First-principles data

PBEsol run on CaRbCO3F (space group #187), in the unit cell of RbSrCO3F finished: static dielectric constant = 14
r2SCAN run on monocalcium aluminate (space group #11), under uniaxial strain of +2.4% in the [100] direction finished: static dielectric constant = 10
r2SCAN run on Cd4BeMgSe2Te4 (space group #5), under uniaxial strain of -1% in the [010] direction finished: static dielectric constant = 10
r2SCAN+D3(BJ)-ATM run on InGaB2N4 (space group Amm2), +1.2% uniaxial strain along [010] finished: static dielectric constant = 36
PBEsol run on SrSbBiO6 (space group #149), under uniaxial strain of +3% in the [11-20] direction finished: static dielectric constant = 11
r2SCAN run on Ba2AuO2Cl (space group R-3m), +2% biaxial strain in the (11-20) plane, other dimensions held finished: static dielectric constant = 9
r2SCAN run on 10H-zinc sulfide (space group #186), +0.75% biaxial strain parallel to (11-20) finished: static dielectric constant = 9 [experiment: unstrained ZnS (phase not stated): static permittivity = 8.3 (bulk value)]
PBEsol run on NbSbO5 (space group #85) finished: static dielectric constant = 21
PBEsol run on TaNa2RbSe4 (space group #121) finished: static dielectric constant = 9
PBEsol run on Ti2LaKO6 (space group #12) finished: static dielectric constant = 18
PBEsol run on SrGaAlTeSe3 (space group Aem2), on the lattice of SrInAlTeSe3 finished: static dielectric constant = 12
r2SCAN run on LT-zirconium molybdate, under uniaxial strain of +2% in the [010] direction finished: static dielectric constant = 12
r2SCAN run on KCsH2S2 (space group #6) finished: static dielectric constant = 8
r2SCAN run on AgLuO2 (space group #194) finished: static dielectric constant = 10
PBEsol run on WYN3 (space group #161), under uniaxial strain of -2% in the [11-20] direction finished: static dielectric constant = 81
r2SCAN run on cadmium thioaluminate (space group #82), in the unit cell of CdAl2Se4 finished: static dielectric constant = 8